Crystal, Symmetry, System, Method, Remark, Result
gas-phase reaction SiCl3(CH2CH2CH3) + SiH(OSiH3)3 → SiHCl2(CH2CH2CH3) + SiCl(OSiH3)3, -, second reactant: a molecular model of a hydride; surface modeled: silica, ωB97M-V//ωB97X-D3(BJ), -, Eckart κ(T) for the highest transition state at T = 100 °C 1; Eckart κ(T) for the highest transition state at T = 200 °C 1; Eckart κ(T) for the highest transition state at T = 300 °C 1; Eckart κ(T) for the highest transition state at T = 400 °C 1
gaseous WCl2, -, -, ωB97M-V//PBE0-D3(BJ), a ground state's spin is unsure, triplet energy relative to the quintet 7.3 kJ/mol; energy of the broken-symmetry singlet relative to the quintet 41.3 kJ/mol
reaction TaCl5(OH2)(g) + e⁻ → TaCl5⁺(g) + H2O(g) + 2e⁻, -, -, ωB97M-V//ωB97X-D3(BJ), not checked against measurements, thermochemical threshold at 0 K 11.04 eV
gas-phase WHF fragmenting into WF and atomic hydrogen, -, -, ωB97M-V//ωB97X-D3(BJ), not checked against measurements, bond dissociation energy at 0 K 3.13 eV
amorphous In-Ga-Zn oxide (In:Ga:Zn = 2:2:1), -, "O atom (neighbours In at 2.08 Å (which has 5 O), In at 2.13 Å (5 O), In at 2.13 Å (6 O)), defect-free, quenched sample 1, 1 eV broadening, energy scale calibrated to ZnO's measured peak", LAK with a full core hole on r2SCAN geometries, such values missed their lab check; a learned potential made the glass, "oxygen K-edge photoabsorption onset (defined by σ reaching 0.25 Mb) 531.02 eV; O K-edge XAS intensity-weighted average energy (IWAE, 528–548 eV) 538.23 eV; X-ray absorption peak energy Ep (O K edge, 1st of 3 peaks) 532.4 eV; position of the 2nd of 3 oxygen K-edge absorption peaks 536.9 eV; position of the 3rd of 3 oxygen K-edge X-ray absorption peaks 543.3 eV"
diffusion of the Si vacancy along the coincidence interface of C54 TiSi2(001) with two sheets of graphene, -, "matched at 1:4 surface cells, rotated by 0.1°, graphene strained by -2.8% and -3.4%, with a the shortest axis and c the longest", rev-vdW-DF2, the same calculation in r2SCAN missed its lab check; an idealized interface, "migration energy barrier in the [110] direction 1.05 eV; Ea for in-plane migration perpendicular to [110] 1.05 eV; lowest-direction migration energy relative to bulk 0.69 eV; migration barrier in the easiest direction minus the bulk's, plus the segregation energy -1.07 eV"
amorphous phase of In-Ga-Zn-O with 4:1:1 cation stoichiometry, -, "O atom (bonded to 4 In; 2.94 Å from the defect) at an O vacancy holding one H (charge +1; as H on metal; the missing O was bonded to 2 In and 1 Ga; nearest metals In at 2.0 Å, In at 2.2 Å, Ga at 2.9 Å, In at 3.3 Å and In at 3.9 Å)", r²SCAN, "not checked against measurements; a learned potential made the glass; includes a lasting rearrangement of the glass; without the cell's charged background, about 0.2 eV higher per unit of positive charge; with the core hole its sign may differ", "O 1s binding energy shift without final-state effects, relative to the O average in the defect-free film 0.75 eV; initial-state O 1s core-level binding energy shift relative to the same atom in the defect-free structure 0.06 eV"
1T-HfS2, P-3m1, Sn on S's site, HSE, -, (0/+2) defect level above the top of the valence band 1.44 eV; (0/+2) defect level below the bottom of the conduction band 0.40 eV